DFT results

At the transition-state theory on r2SCAN+rVV10 level, the etch step (*O)2Si(OH)2 + H2O(g) + H2O(g) → (*O)Si(OH)3 + *OH + H2O(g) (H2O breaking the Si-O back bond, with a second H2O as the proton's relay; once the site has reacted with 1 H2O) on amorphous SiO2 surface with a coverage of 4.1 OH/nm² (at the Si that starts bonded to O at 1.62, O at 1.63, O at 1.63 and O at 1.64 Å, whose 1.63 Å bond breaks, 1.45 nm² cell) (remark: this method missed its lab check on barriers; a higher saddle may lie on the way; one patch of a glass that a learned potential made; one site of one small amorphous model; the surface is metastable, as it has a lower form) shows a log₁₀ of the surface reaction rate constant k (s⁻¹) from the adsorbed state at 25 °C of -8.3, a log₁₀ of the surface reaction rate constant k (s⁻¹) from the adsorbed state at 250 °C of -0.2 and a log₁₀ of the surface reaction rate constant k (s⁻¹) from the adsorbed state at 600 °C of 4.0.
According to rev-vdW-DF2//r2SCAN+rVV10, the reaction 1/2 F2(g) → F(surface) on initially clean Mo(100) after adsorption of 1.3 F atoms per nm² (0.79 nm² cell) (remark: r2SCAN+rVV10 missed its lab check; a rebuilt layer, which a real surface needn't reach; r2SCAN+rVV10's magnetism here may be an artefact) has a cumulative average reaction energy up to this coverage, starting from zero of -4.33 eV.
At the r2SCAN ΔSCF on r2SCAN+rVV10 geometries level, an O atom (in C3H8AlO2; bonded to C and Al; accepting an H bond from O) of the adsorbed product of the step O-AlMe(OiPr)* + H2O → O-Al(OH)(OiPr)* + CH4 (earlier: AlMe2(OiPr) monomer binds at O-H and loses Me as CH4) on hydroxylated (0001) surface of α-Al2O3 with a bridging OH density of 15.3 nm⁻² (coverage 0.73 per nm²) (remark: not checked against measurements; the product may have lower forms) shows a shift in oxygen 1s binding energy from that of oxygen bonded to carbon and aluminum in dimethylaluminium isopropoxide vapour of -1.90 eV, an initial-state part of the O 1s shift (relative to O bonded to C and Al in gaseous AlMe2(OiPr)) of -1.13 eV and a final-state (screening) part of the O 1s shift (relative to O bonded to C and Al in gaseous AlMe2(OiPr)) of -0.77 eV.
At the PBEsol level, the Σ31 (7-32)[11-2] symmetric tilt grain boundary in diamond-cubic Si (remark: not checked against measurements; may depend on the cell's size) shows a work of separation of 2.36 J m-2.
At the CCSD(T)//ωB97X-D3(BJ) level, the gas-phase dissociative electron attachment e⁻ + NiOCl → NiCl + O⁻ (remark: not checked against measurements; some of this molecule's thresholds have a large triples correction) shows a thermochemical threshold at 0 K of 2.43 eV.
According to r2SCAN on r2SCAN+rVV10 geometries, a C atom (in C3H7O; bonded to 3 H and C; C-C 1.52 Å) of reacted iPrOH (split into C3H7O (on Al) and H (on N)) on clean (10-10) surface of AlN (coverage 1.08 per nm²) (remark: other products may be lower) has a ground-state Bader charge of C of 0.02 e, a Q_Bader of C (final state, incl. core-hole charge) of -1.08 e and a Bader electrons gained by the adsorbate upon core-hole creation (overestimates the charge transfer) of 0.10.
At the r²SCAN level, a Zn atom (neighbours O at 1.93, 1.94, 1.97 and 2.11 Å; nearest metal Ga at 3.08 Å; 2.49 Å from the defect) at interstitial H (charge +1; as a hydroxyl; nearest metals Zn at 2.5 Å, Zn at 2.5 Å, In at 2.7 Å, Ga at 3.0 Å and Ga at 3.0 Å) in non-crystalline InGaZnO4 formed by cooling at 270 kelvin per picosecond (remark: such values missed their lab check; a learned potential made the glass) shows a C_Q(⁶⁷Zn) of 19.4 MHz and a quadrupolar asymmetry parameter η_Q of 0.45.
According to r2SCAN-D4/SMD//B3LYP-D4, the aqueous reaction in which water splits the P-O bond of PO(OH)2-OSi(OH)3 (a molecular model of phosphosilicate glass) (3 further explicit waters, in pure water, associative path) (remark: this method missed its lab check; in ωB97M-V/SMD it lies below a neighboring minimum, so is no barrier from that side) has a Gibbs free energy change from the isolated reactants to the second transition state (hydrogen transfer) at 25 °C of 81.3 kJ mol⁻¹.
At the harmonic transition-state theory on r2SCAN+rVV10//rev-vdW-DF2 level, CH3CCH(a) → CH3C(a) + CH(a), NiAl(110), Al/Ni termination (remark: the same calculation in rev-vdW-DF2 missed its lab check on barriers) shows a 200 °C forward rate constant, log10(k/s⁻¹) of -4.3, a 300 °C forward rate constant, log10(k/s⁻¹) of -1.3, a 400 °C forward rate constant, log10(k/s⁻¹) of 0.9, a 300 °C reverse rate constant per site at unit coverages, log10(k/s⁻¹) of 4.2 and a log10 γ at 300 °C, γ = reaction probability per gas-surface collision of 0.0.
At the r2SCAN+rVV10 level, Mg:Hf0.5Zr0.5O2 in the antipolar Pbca phase, 6.25 cation% Mg, with compensating V_O on 3.12% of O sites (stress-free, one quasi-random Hf15Zr15Mg2O62 cell) (remark: not checked against measurements) shows a shortest lattice parameter of the pseudocubic cell of 5.016 Å, an intermediate pseudocubic lattice parameter of 5.090 Å and a largest of the three pseudocubic cell lengths of 5.199 Å.
According to harmonic transition-state theory on RPBE//rev-vdW-DF2, dissociation of adsorbed CH3OH into CH2OH* and H* on Si-terminated C54 TiSi2(111) has a 200 °C forward rate constant, log10(k/s⁻¹) of -1.8, a 300 °C forward rate constant, log10(k/s⁻¹) of 0.6, a 400 °C forward rate constant, log10(k/s⁻¹) of 2.4, a 300 °C reverse rate constant per site at unit coverages, log10(k/s⁻¹) of 3.0 and a log10 γ at 300 °C, γ = reaction probability per gas-surface collision of -17.0.
At the r2SCAN with semicore states level, a Zn atom (bonded to 5 O at 1.96 to 2.19 Å) in amorphous In-Ga-Zn oxide (In:Ga:Zn = 1:3:6) (defect-free, quenched sample 4) (remark: such values missed their lab check; a learned potential made the glass) shows a C_Q(⁶⁷Zn) of 22.2 MHz.
According to r²SCAN, the fcc Ag Σ3 [1-10] ATGB with (22-1)/(001) planes has a d_min(Ag-Ag) of 2.78 Å.
According to PBEsol ΔSCF on r2SCAN+rVV10 geometries, a C atom (in C3H9Si; bonded to 3 H and Si; one of 3 alike) of the adsorbed product of the step SiMe3Cl → SiMe3* + Cl* on clean m-HfO2(-111) (coverage 0.76 per nm²) (remark: not checked against measurements; the product may have lower forms) has a C 1s binding energy shift relative to C bonded to 3 H and one Si in gas-phase SiMe3Cl of -1.08 eV.
At the HISS level, a W interstitial (W_i) in GaN (net spin 2 μB at charge +2 and 1 μB at charge +1, in a metastable form at charge +2) (remark: this method missed its lab check) shows an E(2+/+) - E_VBM of 2.64 eV and an E_CBM - E(2+/+) of 1.42 eV.
At the ωB97X-D3(BJ) level, gaseous NiCl(OH)⁻ (doublet, anion of: chloro(hydroxo)nickel) shows a zero-point energy of 0.353 eV.
According to rev-vdW-DF2, the CH3C(CH)C(CH3)CHO adsorbate on Ru(10-15) has a total net Bader charge summed over the adsorbate atoms of -0.91 e, a work function shift on adsorption at 1 adsorbate per 1.35 nm² of -0.44 eV and a wavenumber of the stiffest harmonic adsorbate mode of 3014 cm-1.
According to r²SCAN, polar orthorhombic (Pca21) HfO2 with Sr on 6.25% of the cation sites and compensating vacancies on 3.12% of the O sites ((001) film at -2% biaxial strain, one quasi-random Hf30Sr2O62 cell, single domain, axis 1 the long one and 3 along the polarization as counted from fluorite) (remark: not checked against measurements) has an elastic tensor component C44 of 95 GPa, an elastic tensor component C55 of 89 GPa and an elastic tensor component C66 of 124 GPa.
At the r2SCAN + one-dimensional multiphonon theory with HSE06 coupling level, a Fe interstitial (Fe_i) in zincblende GeSi (an ordered alloy, net spin 3 μB at charge +1 and 2 μB at charge 0) (remark: from an extrapolated curve; other routes probably dominate; such values missed their lab check badly, and real capture can be far faster) shows a σ_n(T = 300 K) for direct multiphonon capture of an electron at a defect of charge +1 of 8.4e-24 cm².
At the PBEsol + transition-state theory with r2SCAN vibrations level, Ni2Al3 (P-3m1) (0.2 at.% excess Al) (remark: the same calculation in r2SCAN missed its lab check on diffusion in compounds; leaves out a mechanism that could be faster; a lower path may exist) shows an Arrhenius activation energy of the c-axis mass-transport diffusion coefficient of Al (not the tracer coefficient) at 300 °C of 2.83 eV, a log₁₀ of the c-axis Al diffusivity for net mass transport (not the tracer diffusivity) in cm²/s at 100 °C of -42.8, a log₁₀ of the c-axis Al diffusivity for net mass transport (not the tracer diffusivity) in cm²/s at 300 °C of -29.4 and a log₁₀ of the c-axis Al diffusivity for net mass transport (not the tracer diffusivity) in cm²/s at 400 °C of -25.7.
According to ωB97X-D3(BJ), the gas-phase reaction Ru(C2H5)Cp(CO) + Si(OH)2(OSiH3)2 → RuH(OSi(OH)(OSiH3)2)(C2H5)Cp(CO) (second reactant: a molecular model of a geminal silanol; surface modeled: silica) (remark: a species has a lower, rearranged form) has an entropy of reaction at 298 K and 1 bar of -209.4 J/(mol K) and a vibrational zero-point term in Δ_rH of 5.8 kJ mol⁻¹.
According to PBEsol + Boltzmann transport with a constant mean free path, BNi4Y (No. 191) (r2SCAN structure) (remark: not checked against measurements) has a transverse orbital magnetoresistance Δρ/ρ at Bλ = 100 T nm (averaged over three axes) of 3.0 %, a transverse orbital magnetoresistance Δρ/ρ at Bλ = 1000 T nm (averaged over three axes) of 58 %, a relative resistivity change from orbital motion in a longitudinal magnetic field, averaged over three axes at Bℓ = 100 T nm of 1.6 % and a relative resistivity change from orbital motion in a longitudinal magnetic field, averaged over three axes at Bℓ = 1000 T nm of 28 %.
According to scalar-relativistic r2SCAN, an isolated system of one neutral phosphorus atom and one neutral xenon atom (lowest electronic state found, spin-unrestricted) has an expectation value of the total spin-squared operator S² at r = 0.25 Å of 0.77, an expectation value of the total spin-squared operator S² at r = 0.3 Å of 3.75, an expectation value of the total spin-squared operator S² at r = 0.35 Å of 3.75, an expectation value of the total spin-squared operator S² at r = 0.4 Å of 0.76, an expectation value of the total spin-squared operator S² at r = 0.45 Å of 0.77 and an expectation value of the total spin-squared operator S² at r = 0.5 Å of 3.76.
At the transition-state theory on HSE06-D3(BJ)//r2SCAN+rVV10 level, bis(ethylcyclopentadienyl)ruthenium adsorbed on a full inhibitor layer of trimethoxy(propyl)silane (bound by Si(nPr)(OMe)3 + H* → SiC5H13O2* + CH4O; 2.0 per nm²) on amorphous WO3 with 4.1 OH per nm² (a model of tungsten's native oxide) (1.46 nm² cell, gas at 10 Pa) (remark: not checked against measurements; one patch of a glass that a learned potential made; with estimated vibrations) shows a lg θ_eq for molecular adsorption at 250 °C, with no reactions considered of -6.7.